First-principles data

With r2SCAN, we obtain for Li3Pd2H4 (space group I4/mmm) a net magnetization of 0.0 μ_B/atom.
With r2SCAN, we obtain for TiGeSb (space group P4/nmm) a net magnetization of 0.0 μ_B/atom.